Calculated properties

## SrZrV2O8 (C2/m)
HSE06 results
calculated least direct gap: 4.61 eV

## CaHgBr4 (C2/m)
r2SCAN+rVV10 results
volume: 30.7 Å³/atom

## CsInSnTe4 (Ama2), temperature: 300
Boltzmann equation in PET-MAD, on a structure that the potential relaxed and DFT didn't results
share of the lattice thermal conductivity that is tunnelling between modes at 300 K by the Boltzmann equation in a learned potential: 13 %
share of the heat-carrying phonons' scattering that is by four-phonon collisions at 300 K by the Boltzmann equation in a learned potential: 19 %
free path beyond which half of the heat is carried at 300 K by the Boltzmann equation in a learned potential: 8.8 nm

## Cs2K7O3I3 (Cmmm)
r2SCAN+rVV10 results
energy of formation: -1.41 eV/atom